HgLiNaGe (Pnma, no. 62) by r2SCAN -> crystal density 6.00 g/cm3, decomposition energy (negative if stable) 37 meV atom⁻¹, cohesive energy E_c 2.01 eV/atom, density of states at the Fermi level 0.08 per eV per atom
ScHfC2N5 (P1, no. 1) by r²SCAN+rVV10 -> crystal density 4.49 g/cm3, decomposition energy (negative if stable) 39 meV atom⁻¹, cohesive energy E_c 6.62 eV/atom
Tm7Te (Cmcm, no. 63) by r2SCAN -> crystal density 9.32 g/cm3, decomposition energy (negative if stable) 11 meV atom⁻¹, density of states at the Fermi level 0.86 per eV per atom
beta-CrHgO4 by r2SCAN -> crystal density 5.84 g/cm3, decomposition energy (negative if stable) -19 meV atom⁻¹, cohesive energy E_c 3.85 eV/atom [experiment: CrHgO4 (monoclinic): density = 6.06 g/cm³ (298 K)]
rutile VO2 by r²SCAN+U -> crystal density 4.67 g/cm3 [experiment: density = 4.65 g/cm³ (C4 (rutile type))]
Pt2ScInTe5 (R-3m) by r²SCAN+rVV10 -> crystal density 8.23 g/cm3, decomposition energy (negative if stable) 46 meV atom⁻¹, cohesive energy E_c 4.21 eV/atom, density of states at the Fermi level 0.25 per eV per atom
GaMnSi (P4/mmm, no. 123) by r2SCAN -> crystal density 6.21 g/cm3, decomposition energy (negative if stable) 80 meV atom⁻¹, cohesive energy E_c 3.73 eV/atom, density of states at the Fermi level 0.23 per eV per atom
Pt3Ir3Zr2 (P4mm, no. 99) by r2SCAN -> crystal density 17.63 g/cm3, decomposition energy (negative if stable) 2 meV atom⁻¹, cohesive energy E_c 7.18 eV/atom, density of states at the Fermi level 0.52 per eV per atom
Mn2Y2O5 (P-4m2, no. 115) by r²SCAN+U -> crystal density 4.83 g/cm3, decomposition energy (negative if stable) 176 meV atom⁻¹
AlBe2CN (P3m1, no. 156) by r2SCAN -> crystal density 3.16 g/cm3, decomposition energy (negative if stable) 195 meV atom⁻¹, cohesive energy E_c 5.35 eV/atom
cubic FeVSb by r2SCAN -> crystal density 7.56 g/cm3, decomposition energy (negative if stable) 66 meV atom⁻¹, cohesive energy E_c 4.09 eV/atom, density of states at the Fermi level 0.22 per eV per atom
Fe2ScGe (P6_3/mmc, no. 194) by PBEsol -> crystal density 6.38 g/cm3, decomposition energy (negative if stable) 223 meV atom⁻¹, density of states at the Fermi level 0.73 per eV per atom
Tl5Si2 (Pmm2, no. 25) by r2SCAN -> crystal density 9.40 g/cm3, decomposition energy (negative if stable) 30 meV atom⁻¹, cohesive energy E_c 2.79 eV/atom, density of states at the Fermi level 0.35 per eV per atom
ZrAsF (P2_1/c, no. 14) by r²SCAN+rVV10 -> crystal density 6.02 g/cm3, decomposition energy (negative if stable) 95 meV atom⁻¹, cohesive energy E_c 5.62 eV/atom, density of states at the Fermi level 0.18 per eV per atom
Ga2TiS5 (C2/m) by r²SCAN+rVV10 -> crystal density 3.55 g/cm3, decomposition energy (negative if stable) 56 meV atom⁻¹, cohesive energy E_c 4.32 eV/atom, density of states at the Fermi level 0.18 per eV per atom
HfC2O5 (P-1, no. 2) by r²SCAN+rVV10 -> crystal density 4.64 g/cm3, decomposition energy (negative if stable) 93 meV atom⁻¹, cohesive energy E_c 6.68 eV/atom, density of states at the Fermi level 0.01 per eV per atom
ScMgN (P4/nmm, no. 129) by r2SCAN -> crystal density 3.08 g/cm3, decomposition energy (negative if stable) 860 meV atom⁻¹, cohesive energy E_c 4.10 eV/atom, density of states at the Fermi level 0.13 per eV per atom
In2Sc2N3 (P-3m1, no. 164), spin polarization neglected by r2SCAN -> crystal density 6.19 g/cm3, cohesive energy E_c 5.07 eV/atom, density of states at the Fermi level 0.033 per eV per atom
ZrW (R-3m) by r2SCAN -> crystal density 11.46 g/cm3, decomposition energy (negative if stable) 29 meV atom⁻¹, cohesive energy E_c 6.90 eV/atom, density of states at the Fermi level 0.59 per eV per atom
Lu4Cu4Mn3FeSc4O20 (Pm) by r²SCAN+U -> crystal density 6.17 g/cm3, decomposition energy (negative if stable) 25 meV atom⁻¹
Nb4Ca3O12F2 (R-3m, no. 166) by r2SCAN -> crystal density 4.23 g/cm3, decomposition energy (negative if stable) 39 meV atom⁻¹, cohesive energy E_c 6.48 eV/atom
GaMo3C2 (P-6m2, no. 187) by r2SCAN -> crystal density 8.73 g/cm3, decomposition energy (negative if stable) 76 meV atom⁻¹, cohesive energy E_c 5.92 eV/atom, density of states at the Fermi level 0.46 per eV per atom
Na2TcPb (P3m1) by r2SCAN -> crystal density 5.73 g/cm3, decomposition energy (negative if stable) 46 meV atom⁻¹, cohesive energy E_c 2.95 eV/atom, density of states at the Fermi level 0.49 per eV per atom
CoMn2B (C2/m, no. 12) by r2SCAN -> crystal density 7.04 g/cm3, decomposition energy (negative if stable) 177 meV atom⁻¹, cohesive energy E_c 4.51 eV/atom, density of states at the Fermi level 0.34 per eV per atom
MnAg4O3S (P1, no. 1) by r²SCAN+rVV10 -> crystal density 7.13 g/cm3, decomposition energy (negative if stable) 64 meV atom⁻¹, cohesive energy E_c 3.98 eV/atom
C5H4 (Cm, no. 8) by rev-vdW-DF2 -> crystal density 1.40 g/cm3
CuNdO3 (Pnma, no. 62) by r²SCAN+U -> crystal density 6.92 g/cm3, decomposition energy (negative if stable) 50 meV atom⁻¹
MnVY2C3 (Cm, no. 8) by r2SCAN -> crystal density 5.41 g/cm3, cohesive energy E_c 6.00 eV/atom, density of states at the Fermi level 0.228 per eV per atom
Bi2Pt2O7 (Fd-3m) by r2SCAN -> crystal density 10.79 g/cm3, decomposition energy (negative if stable) 11 meV atom⁻¹, cohesive energy E_c 4.23 eV/atom
Cr2NbO6 (P63/mcm) by r²SCAN+U -> crystal density 5.37 g/cm3, decomposition energy (negative if stable) 334 meV atom⁻¹
WCu2S7 (Cm, no. 8) by r²SCAN+D4 -> crystal density 3.83 g/cm3, decomposition energy (negative if stable) 47 meV atom⁻¹
TiSc2SrS6 (P6_3/mcm, no. 193), spin polarization neglected by r2SCAN -> crystal density 2.78 g/cm3, cohesive energy E_c 5.27 eV/atom